Computed values

Task: estimate the optB88-vdW//rev-vdW-DF2 result for CH<sub>3</sub> adlayer on Al-terminated Al<sub>3</sub>Ti(110) (1.4 nm² of surface per periodic cell) (remark: not checked against measurements; at best metastable in rev-vdW-DF2).
Answer: mean adsorption energy per adsorbate at 7.1 per nm² (negative values mean binding) -1.92 eV, mean adsorption energy per adsorbate at 8.6 per nm² (negative values mean binding) -1.85 eV and mean adsorption energy per adsorbate at 10.0 per nm² (negative values mean binding) -1.76 eV

Q: What does RPBE//rev-vdW-DF2 give for an adlayer of CO on Si-terminated IrSi(011) (axes b < a < c) (1.57 nm² cell) (remark: not checked against measurements; the surface itself rearranges; a forced packing, past saturation)?
A: The mean adsorption energy per adsorbate at 14.0 per nm² (negative values mean binding) is -0.08 eV.

Q: What does RPBE//rev-vdW-DF2 give for a layer of adsorbed CO on N-terminated ε-TaN(10-11) (1.12 nm² of surface per periodic cell) (remark: not checked against measurements)?
A: The mean adsorption energy per adsorbate at 14.3 per nm² (negative values mean binding) is -0.26 eV.

Q: What does RPBE//rev-vdW-DF2 give for an adlayer of AlF on Ir(111) (1.03 nm² cell) (remark: not checked against measurements; lies above a mixture of thinner and denser layers in rev-vdW-DF2)?
A: The mean adsorption energy per adsorbate at 5.8 per nm² (negative values mean binding) is -3.12 eV and the mean adsorption energy per adsorbate at 9.7 per nm² (negative values mean binding) is -2.99 eV.

Task: estimate the optB88-vdW//rev-vdW-DF2 result for CH<sub>3</sub> adlayer on Si-terminated NiSi<sub>2</sub>(111) (1.15 nm² of surface per periodic cell) (remark: not checked against measurements; the surface itself rearranges).
Answer: mean adsorption energy per adsorbate at 8.7 per nm² (negative values mean binding) -2.32 eV and mean adsorption energy per adsorbate at 9.5 per nm² (negative values mean binding) -2.15 eV

Q: What does r2SCAN+rVV10//rev-vdW-DF2 give for the PhEt-covered ruthenium (0001) surface (1.02 nm² cell, PhEt: ethylbenzene) (remark: not checked against measurements)?
A: The mean adsorption energy per adsorbate at 1.0 per nm² (negative values mean binding) is -3.04 eV, the mean adsorption energy per adsorbate at 2.0 per nm² (negative values mean binding) is -2.55 eV and the mean adsorption energy per adsorbate at 2.9 per nm² (negative values mean binding) is -1.84 eV.

Q: What does RPBE//rev-vdW-DF2 give for adsorbed PF<sub>3</sub> on the Si-terminated (112) surface of tetragonal MoSi<sub>2</sub> (1.24 nm² of surface per periodic cell) (remark: not checked against measurements)?
A: The mean adsorption energy per adsorbate at 0.8 per nm² (negative values mean binding) is 0.29 eV, the mean adsorption energy per adsorbate at 1.6 per nm² (negative values mean binding) is 0.19 eV, the mean adsorption energy per adsorbate at 2.4 per nm² (negative values mean binding) is 0.17 eV, the mean adsorption energy per adsorbate at 3.2 per nm² (negative values mean binding) is 0.14 eV and the mean adsorption energy per adsorbate at 4.0 per nm² (negative values mean binding) is 0.26 eV.

Q: What does r2SCAN+rVV10//rev-vdW-DF2 give for CH<sub>2</sub>CHCHCH<sub>2</sub>-covered Rh(211) (1.07 nm² of surface per periodic cell) (remark: the slab's lower magnetic state isn't used)?
A: The mean adsorption energy per adsorbate at 0.9 per nm² (negative values mean binding) is -3.28 eV, the mean adsorption energy per adsorbate at 1.9 per nm² (negative values mean binding) is -3.22 eV, the mean adsorption energy per adsorbate at 2.8 per nm² (negative values mean binding) is -2.82 eV and the mean adsorption energy per adsorbate at 3.7 per nm² (negative values mean binding) is -2.57 eV.

Task: estimate the RPBE//rev-vdW-DF2 result for PF<sub>3</sub>-covered Ni/Si-terminated NiSi(010) (b < a < c setting) (1.16 nm² of surface per periodic cell) (remark: not checked against measurements).
Answer: mean adsorption energy per adsorbate at 0.9 per nm² (negative values mean binding) -0.49 eV, mean adsorption energy per adsorbate at 1.7 per nm² (negative values mean binding) -0.49 eV, mean adsorption energy per adsorbate at 2.6 per nm² (negative values mean binding) -0.48 eV, mean adsorption energy per adsorbate at 3.5 per nm² (negative values mean binding) -0.37 eV and mean adsorption energy per adsorbate at 6.1 per nm² (negative values mean binding) 0.12 eV

Q: What does rev-vdW-DF2 give for adsorbed NO on the Si-terminated (112) surface of tetragonal WSi<sub>2</sub> (1.24 nm² of surface per periodic cell) (remark: not checked against measurements)?
A: The mean adsorption energy per adsorbate at 0.8 per nm² (negative values mean binding) is -2.66 eV.

Task: estimate the optB88-vdW//rev-vdW-DF2 result for CO adsorbed on Al/Ni-terminated NiAl(110) (0.94 nm² of surface per periodic cell) (remark: not checked against measurements; a forced packing, past saturation; lies above a mixture of thinner and denser layers in rev-vdW-DF2).
Answer: mean adsorption energy per adsorbate at 13.8 per nm² (negative values mean binding) -0.71 eV

Task: estimate the r2SCAN+rVV10//rev-vdW-DF2 result for N(CH<sub>3</sub>)<sub>3</sub> adsorbed on Al-terminated θ-CuAl<sub>2</sub>(001) (1.46 nm² of surface per periodic cell) (remark: not checked against measurements).
Answer: mean adsorption energy per adsorbate at 0.7 per nm² (negative values mean binding) -1.06 eV, mean adsorption energy per adsorbate at 1.4 per nm² (negative values mean binding) -1.00 eV, mean adsorption energy per adsorbate at 2.1 per nm² (negative values mean binding) -0.94 eV and mean adsorption energy per adsorbate at 2.7 per nm² (negative values mean binding) -0.90 eV

Q: What does RPBE//rev-vdW-DF2 give for AlCl-covered Mo(321) (1.11 nm² of surface per periodic cell) (remark: not checked against measurements)?
A: The mean adsorption energy per adsorbate at 0.9 per nm² (negative values mean binding) is -3.00 eV, the mean adsorption energy per adsorbate at 1.8 per nm² (negative values mean binding) is -2.99 eV, the mean adsorption energy per adsorbate at 2.7 per nm² (negative values mean binding) is -2.99 eV, the mean adsorption energy per adsorbate at 3.6 per nm² (negative values mean binding) is -2.97 eV and the mean adsorption energy per adsorbate at 5.4 per nm² (negative values mean binding) is -2.73 eV.

Q: What does optB88-vdW//rev-vdW-DF2 give for an adlayer of dmbd on Ru/Si-terminated CsCl-type RuSi(110) (1.7 nm² cell, dmbd: 2,3-dimethylbutadiene) (remark: not checked against measurements)?
A: The mean adsorption energy per adsorbate at 0.6 per nm² (negative values mean binding) is -1.42 eV, the mean adsorption energy per adsorbate at 1.2 per nm² (negative values mean binding) is -1.36 eV, the mean adsorption energy per adsorbate at 1.8 per nm² (negative values mean binding) is -1.19 eV and the mean adsorption energy per adsorbate at 2.4 per nm² (negative values mean binding) is -1.08 eV.

Task: estimate the rev-vdW-DF2 result for an adlayer of NO on Mo/N-terminated β-Mo2N(001) (1.08 nm² cell) (remark: not checked against measurements; the surface itself rearranges; lies above a mixture of thinner and denser layers in rev-vdW-DF2).
Answer: mean adsorption energy per adsorbate at 13.0 per nm² (negative values mean binding) -2.41 eV

Task: estimate the r2SCAN+rVV10//rev-vdW-DF2 result for CO-covered Co(0001) (0.85 nm² of surface per periodic cell) (remark: not checked against measurements; the surface itself rearranges; a forced packing, past saturation; its magnetic state may differ from rev-vdW-DF2's).
Answer: mean adsorption energy per adsorbate at 16.5 per nm² (negative values mean binding) -0.99 eV

Q: What does r2SCAN+rVV10//rev-vdW-DF2 give for an adlayer of C6H6 on N/Ti-terminated TiN(100) (1.07 nm² cell) (remark: not checked against measurements)?
A: The mean adsorption energy per adsorbate at 0.9 per nm² (negative values mean binding) is -0.78 eV, the mean adsorption energy per adsorbate at 1.9 per nm² (negative values mean binding) is -0.77 eV and the mean adsorption energy per adsorbate at 2.8 per nm² (negative values mean binding) is -0.77 eV.

Task: estimate the RPBE//rev-vdW-DF2 result for atomic zinc adsorbed as a layer on Ni(111) (0.85 nm² of surface per periodic cell) (remark: not checked against measurements; lies above a mixture of thinner and denser layers in rev-vdW-DF2).
Answer: mean adsorption energy per adsorbate at 4.7 per nm² (negative values mean binding) -1.09 eV, mean adsorption energy per adsorbate at 7.1 per nm² (negative values mean binding) -1.17 eV and mean adsorption energy per adsorbate at 9.4 per nm² (negative values mean binding) -1.16 eV

Q: What does optB88-vdW//rev-vdW-DF2 give for N(CH<sub>3</sub>)<sub>3</sub> adsorbed on Al/Sc-terminated Al<sub>3</sub>Sc(111) (1.16 nm² of surface per periodic cell) (remark: not checked against measurements)?
A: The mean adsorption energy per adsorbate at 0.9 per nm² (negative values mean binding) is -1.09 eV, the mean adsorption energy per adsorbate at 1.7 per nm² (negative values mean binding) is -1.04 eV, the mean adsorption energy per adsorbate at 2.6 per nm² (negative values mean binding) is -1.01 eV and the mean adsorption energy per adsorbate at 3.4 per nm² (negative values mean binding) is -0.99 eV.

Q: What does rev-vdW-DF2 give for CH<sub>3</sub> adlayer on Al-terminated Al<sub>3</sub>Ta(110) (1.4 nm² of surface per periodic cell) (remark: not checked against measurements; the surface itself rearranges; may be far too high, as forms that rebuild the surface were set aside)?
A: The mean adsorption energy per adsorbate at 12.9 per nm² (negative values mean binding) is -1.44 eV.

Q: What does r2SCAN+rVV10//rev-vdW-DF2 give for NO adlayer on Al-terminated RuAl(100) (1.07 nm² of surface per periodic cell) (remark: not checked against measurements; may be too high, as it was run without spin)?
A: The mean adsorption energy per adsorbate at 0.9 per nm² (negative values mean binding) is -3.19 eV and the mean adsorption energy per adsorbate at 1.9 per nm² (negative values mean binding) is -3.22 eV.

Task: estimate the optB88-vdW//rev-vdW-DF2 result for PF<sub>3</sub>-covered Pt(111) (1.29 nm² of surface per periodic cell) (remark: a forced packing, past saturation).
Answer: mean adsorption energy per adsorbate at 6.2 per nm² (negative values mean binding) -1.16 eV and mean adsorption energy per adsorbate at 7.0 per nm² (negative values mean binding) -0.87 eV

Task: estimate the r2SCAN+rVV10//rev-vdW-DF2 result for adsorbed CO on Si-terminated PtSi(011), with lattice axes ordered b < a < c (1.58 nm² of surface per periodic cell) (remark: not checked against measurements; at best metastable in rev-vdW-DF2; lies above a mixture of thinner and denser layers in rev-vdW-DF2).
Answer: mean adsorption energy per adsorbate at 10.1 per nm² (negative values mean binding) -0.37 eV

Task: estimate the RPBE//rev-vdW-DF2 result for AlF-covered W(110) (1.14 nm² of surface per periodic cell) (remark: not checked against measurements).
Answer: mean adsorption energy per adsorbate at 14.1 per nm² (negative values mean binding) -2.42 eV